Calculated properties

With LAK on r²SCAN geometries, we obtain for a Zn atom (bonded to 3 O; to 4 O without the defect; 2.57 Å from the defect) at an O vacancy holding one H (charge -1; as H on metal; the missing O was bonded to 1 Ga and 2 Zn; nearest metals Ga at 1.8 Å, Zn at 2.1 Å, Zn at 2.6 Å, In at 2.9 Å and Ga at 3.1 Å) in low-density non-crystalline InGaZnO4 (mass density 5.53 g/cm³) (remark: such values missed their lab check; a learned potential made the glass; the structure isn't a minimum in HSE06; it may ionize in a larger cell; metals trap two of the electrons, and in HSE06 such forms are almost never as stable as charge +1; includes a lasting rearrangement of the glass) a ⁶⁷Zn quadrupolar coupling constant C_Q of 50.2 MHz.